## TbScGe, (001) film, about 8 Å thick, with Er for the outermost Tb
PBEsol results
mean distance to the nearest neighbour: 2.926 Å
height between the outermost atoms: 5.264 Å
distance from a replaced site to the nearest atom of the rest of the film: 3.034 Å

## Al₁₂Si(001) surface (#204), 7.6 Å thick film
r2SCAN results
mean distance to the nearest neighbour: 2.689 Å
distance between the film's outermost nuclei: 6.355 Å
shortest distance between two atoms: 2.570 Å

## CoAu₈(100) surface (#139), 4.3 Å thick film
r2SCAN results
remark: not the ground state
mean distance to the nearest neighbour: 2.787 Å
distance between the film's outermost nuclei: 2.842 Å
shortest distance between two atoms: 2.735 Å

## Sr₂Ca₄La(112̄0) surface (#156), 5.8 Å thick film
r2SCAN results
mean distance to the nearest neighbour: 3.754 Å
distance between the film's outermost nuclei: 4.611 Å
shortest distance between two atoms: 2.856 Å

## MgGa2 (I4/mmm), (110) surface, 10.7 Å film
r2SCAN results
mean distance to the nearest neighbour: 2.829 Å
distance between the film's outermost nuclei: 8.680 Å
shortest distance between two atoms: 2.729 Å

## IrCu₃(112̄0) surface (#166), 5.2 Å thick film
r2SCAN results
mean distance to the nearest neighbour: 2.417 Å
distance between the film's outermost nuclei: 3.709 Å
shortest distance between two atoms: 2.401 Å

## ordered In₀.₈Ga₀.₂As₀.₄Sb₀.₆(100) surface (#44), 8.9 Å thick film
r2SCAN results
mean distance to the nearest neighbour: 2.662 Å
distance between the film's outermost nuclei: 8.181 Å
shortest distance between two atoms: 2.438 Å

## Mg₄NbPd₅(101) surface (#123), 8.7 Å thick film
r2SCAN results
mean distance to the nearest neighbour: 2.669 Å
distance between the film's outermost nuclei: 8.235 Å
shortest distance between two atoms: 2.622 Å

## Hf₂N₂O(100) surface (#12), 4.4 Å thick film
r2SCAN results
mean distance to the nearest neighbour: 2.029 Å
distance between the film's outermost nuclei: 3.599 Å
shortest distance between two atoms: 2.017 Å

## HfZr₂Cu(110) surface (#123), 4.4 Å thick film
r2SCAN results
mean distance to the nearest neighbour: 2.674 Å
distance between the film's outermost nuclei: 2.172 Å
shortest distance between two atoms: 2.595 Å

## Co₂NiCu(100) surface (#119), 5.3 Å thick film
PBEsol results
mean distance to the nearest neighbour: 2.414 Å
distance between the film's outermost nuclei: 3.544 Å
shortest distance between two atoms: 2.392 Å

## RbLiCdS2 (C2/m), (010) surface, 4.2 Å film
HSE06 results
mean distance to the nearest neighbour: 2.513 Å
distance between the film's outermost nuclei: 2.513 Å
shortest distance between two atoms: 2.351 Å